Computed values

[r²SCAN and r²SCAN+rVV10] MoW2Te2Se4 [P-6m2, no. 187]: highest polar longitudinal frequency = 302 cm-1
[DFT (r2SCAN)] La2MgHfO6 [P21/c]: highest polar longitudinal frequency = 639 cm-1
[r²SCAN and r²SCAN+rVV10] GaScAg2Se4 [I-4, no. 82]: highest polar longitudinal frequency = 308 cm-1
[r²SCAN+U and HSE06] FeTiO3 [Cc]: highest polar longitudinal frequency = 786 cm-1
[DFT (r2SCAN)] Nb2Mg2O7 [P-1, no. 2]: highest polar longitudinal frequency = 942 cm-1
[DFT (r2SCAN)] PtK3H5 [P4/mbm, no. 127]: highest polar longitudinal frequency = 1779 cm-1
[r²SCAN and r²SCAN+rVV10] AlGaS3 [Cmc21, no. 36]: highest polar longitudinal frequency = 468 cm-1
[r²SCAN and r²SCAN+rVV10] Sr2Ba2As2O [I4/mmm, no. 139]: highest polar longitudinal frequency = 362 cm-1
[DFT (r2SCAN)] SrGeB2O6 [R-3, no. 148]: highest polar longitudinal frequency = 1405 cm-1
[r²SCAN and r²SCAN+rVV10] BiAuCaBa [F-43m, no. 216]: highest polar longitudinal frequency = 143 cm-1
[DFT (r2SCAN)] Ta2FePtSn2 [I-42d]: highest polar longitudinal frequency = 318 cm-1
[DFT (r2SCAN)] lanthanum fluoride [P63/mmc, no. 194]: highest polar longitudinal frequency = 462 cm-1
[r²SCAN and HSE06] Ru4MgSr10O20 [I4/m, no. 87]: highest polar longitudinal frequency = 770 cm-1
[r²SCAN+U and HSE06] Sr2AlWO6 [I4/mmm]: highest polar longitudinal frequency = 831 cm-1
[DFT (r2SCAN)] Ag2PdO2 [Immm]: highest polar longitudinal frequency = 543 cm-1
[DFT (r2SCAN)] La3AuO6 [P2/m]: highest polar longitudinal frequency = 660 cm-1
[DFT (r2SCAN)] CALYO [I4mm, no. 107]: highest polar longitudinal frequency = 867 cm-1
[DFT (r2SCAN)] ximengite (bismuth phosphate): highest polar longitudinal frequency = 1136 cm-1
[r²SCAN and HSE06] Bi2EuO4Br [P4/mmm, no. 123]: highest polar longitudinal frequency = 524 cm-1
[r²SCAN+U and HSE06] Y2CoS2O14Te2 [P-1, no. 2]: highest polar longitudinal frequency = 1227 cm-1
[r²SCAN+U and HSE06] CoCa2SbO6 [P21/c, no. 14]: highest polar longitudinal frequency = 738 cm-1
[r²SCAN and HSE06] PdAuF5 [P-1]: highest polar longitudinal frequency = 624 cm-1
[r²SCAN+U and HSE06] NiFeTa4O12 [Cmmm]: highest polar longitudinal frequency = 875 cm-1
[r²SCAN and r²SCAN+rVV10] ZnSb2 [P21/c, no. 14]: highest polar longitudinal frequency = 222 cm-1